With MN12-SX, we obtain for Be3Hg3SeTe5 (No. 156) a calculated VBM–CBM gap of 0.40 eV.